Simulation summary

beta-Si<sub>3</sub>N<sub>4</sub> in P6<sub>3</sub>/m, hexagonal, Cr-for-Si substitution, global-minimum configuration found for each charge state
functional: DFT-r2SCAN
remark: not checked against measurements
relaxation volume in charge state 0: 4.8 Å³

gaseous Nb(OEt)4⁺, singlet, cation of: tetraethoxoniobium
functional: ωB97X-D3(BJ)
E<sub>ZPE</sub>: 7.720 eV

the aqueous cleavage of the Si-F bond of Si(OSiH3)2(OH)-F (a cluster model of fluorinated SiO2) by acid hydrolysis with H3O⁺, 3 further explicit waters, etchant at 1 mol/L, associative path
functional: ωB97M-V/C-PCM//B3LYP-D4
remark: this method missed its lab check; probably too high, as the hydronium must stay beside the bond
ΔG of the reactant complex vs. separated reactants (25 °C): 44.0 kJ/mol
first transition-state free energy referenced to the reactants at infinite separation (silicon–oxygen bond formation, 25 °C): 74.3 kJ/mol
Gibbs free energy of the intermediate (adduct) relative to the separated reactants at 25 °C: 74.1 kJ/mol
free energy of the second transition state (Si–F bond breaking and hydrogen transfer) with respect to the isolated reactants at 25 °C: 95.3 kJ/mol
relative Gibbs energy of the post-reaction complex (25 °C, separated reactants as zero): 74.8 kJ/mol

tetragonal (P42/nmc) ZrO2 with La on 6.25% of the cation sites and F on 3.12% of the anion sites, stress-free, one quasi-random Zr30La2O62F2 cell
functional: DFT-HSE06
remark: not checked against measurements
computed band gap (counting any defect levels): 5.69 eV

β-Ga2O3 (C2/m) with W on 4.17% of the Ga sites (1.6×10²¹ cm⁻³), periodic array of neutral dopants, site beside 6 O, at the undoped r2SCAN lattice, site symmetry m, no spin-orbit coupling
functional: LAK on r²SCAN geometries
remark: not checked against measurements; dopant states pin the Fermi level, so the carrier count is an estimate
percentage contribution of tungsten to the conduction band minimum (CBM): 8.2 %
minority-minus-majority spin splitting of the conduction band minimum (CBM): 0.029 eV

wurtzite-structure AlN containing 16.7 at.% boron and 16.7 at.% gadolinium relative to total cations, zero stress, single Al<sub>32</sub>B<sub>8</sub>Gd<sub>8</sub>N<sub>48</sub> SQS, monodomain state
functional: DFT-HSE06
remark: not checked against measurements
C11: 248 GPa
C12: 105 GPa
C13: 114 GPa
C33: 281 GPa
C44: 95 GPa

reaction Ru(C6H6)(tmm)(g) + 8 N2O(g) → Ru(s) + C6H6(g) + 4 CO2(g) + 3 H2(g) + 8 N2(g), tmm: trimethylenemethane
functional: optB88-vdW//rev-vdW-DF2
remark: this method missed its lab check, putting depositions too far uphill
reaction energy without zero-point or thermal corrections: -20.42 eV
ΔG<sub>rxn</sub> (200 °C, each gas at 1 bar): -25.92 eV
ΔG<sub>rxn</sub> (300 °C, each gas at 1 bar): -26.88 eV
ΔG<sub>rxn</sub> (400 °C, each gas at 1 bar): -27.87 eV

Cu in Fm-3m, Cl-N pair (Cl on Cu's site and interstitial N), 108-site supercell, 3.25 Å apart, sharing no host neighbours, N beside 6 Cu
functional: RPBE on rescaled r²SCAN geometries
remark: not checked against measurements
binding energy of the complex (positive if association is favoured): 0.262 eV

Rh(111) with 4.0×10¹⁴ Cl/cm² on its terrace, etch step *RhCl + *Cl → RhCl2(g) (the Rh is an adatom, and takes Cl from the terrace), 0.99 nm² surface cell
functional: r²SCAN+rVV10
remark: not checked against measurements; r2SCAN+rVV10's magnetism here may be an artefact; the open-shell product is less sure
overall reaction energy to the desorbed products: 3.94 eV
desorption energy of the gaseous reaction product: 4.20 eV
E<sub>des</sub> (from the most stable adsorbed form found): 4.46 eV

gas-phase reaction BHI2 → BI2 + H
functional: ωB97M(2)//PBE0-D3(BJ)
remark: not checked against measurements
bond dissociation enthalpy at 298 K: 426.6 kJ/mol

OH-terminated α-cristobalite SiO<sub>2</sub>(101) bearing 4.9 single Si–OH groups per square nanometer, surface O atom (bonded to H and Si, and to Hf of the adsorbate; 0.1 Å above the adsorbate-free surface's top heavy atom) beside the adsorbed product of the step O-Hf(C5H5)(NMe2)2* + H → O-Hf(C5H5)(NMe2)* + HNMe2 (earlier: HfCp(NMe2)3 binds at O-H and loses NMe2 as HNMe2), adsorption density 0.61 nm⁻²
functional: r²SCAN on r²SCAN+rVV10 geometries
remark: the product may have lower forms
net Bader charge of the oxygen atom in the ground state: -1.48 e

anatase-type TiO<sub>2</sub> with Te occupying 2 of the Ti sites in 8 formula units, stress-free P-1 structure, single quasirandom configuration, ideal anatase frame with a ≤ b, single-domain state at fixed strain and 0 K
functional: r²SCAN+rVV10 with PBEsol's Born charges and ε∞
remark: this method missed its lab check
smallest eigenvalue of the static dielectric tensor: 23.8
intermediate principal static relative permittivity: 24.7
largest principal zero-frequency dielectric constant: 67.6

CH<sub>3</sub>CH<sub>2</sub>CH<sub>2</sub>CH<sub>3</sub>(ads) → CH<sub>3</sub>CH<sub>2</sub>CH<sub>2</sub>CH<sub>2</sub>(ads) + H(ads) on the Ir(111) surface
functional: harmonic transition-state theory on optB88-vdW//rev-vdW-DF2
remark: the same calculation in rev-vdW-DF2 missed its lab check on barriers
log10 k<sub>fwd</sub> (s⁻¹) at 200 °C: 5.8
log10 k<sub>fwd</sub> (s⁻¹) at 300 °C: 6.9
log10 k<sub>fwd</sub> (s⁻¹) at 400 °C: 7.7
log10(k<sub>rev</sub>/s⁻¹) at 300 °C, per site at unit coverages: 6.4
log₁₀ of the surface reaction probability per collision from the gas phase at 300 °C: -3.6

face-centered cubic Pt, substitutional Mg atom
functional: DFT-PBEsol
remark: this method missed its lab check
change in defect formation energy at -1.5% volumetric strain under hydrostatic deformation: -13 meV
change in defect formation energy at +1.5% volumetric strain under hydrostatic deformation: 5 meV
strain-induced change in formation energy, (111) biaxial strain of -2%: 11 meV
strain-induced change in formation energy, (111) biaxial strain of +2%: 34 meV
change in defect formation energy at -1% strain under uniaxial stress along [100]: -1 meV
change in defect formation energy at +1% strain under uniaxial stress along [100]: 2 meV

the reaction Al(CH3)3* + WF6* → Al(CH3)3F* + WF5* on W(110)
functional: harmonic transition-state theory on r²SCAN+rVV10//rev-vdW-DF2
remark: the same calculation in rev-vdW-DF2 missed its lab check on barriers; a pose with a barely broken bond is lower; no saddle, as the path falls straight to the products; further bonds break past the saddle
log10(k<sub>rev</sub>/s⁻¹) at 300 °C, per site at unit coverages: -2.2

the gas-phase dissociation 1,3-C4F6 → C2F3 + C2F3, parent molecule: hexafluoro-1,3-butadiene
functional: ωB97M-V//ωB97X-D3(BJ)
remark: not checked against measurements
BDE(0 K): 5.52 eV